Simulation summary

With one-shot HSE06 on r²SCAN+rVV10 orbitals and geometries, we obtain for an m-HfO₂ (1̄11) slab in vacuum (P21/c, 6 cation layers) (bare, doped with 1 Al for Hf and 1 interstitial H per 44 Å² cell, dopants in the outermost cation layer) (remark: not checked against measurements) a solution energy (taking up corundum and H2O and giving off monoclinic HfO2) of -0.128 eV per Al.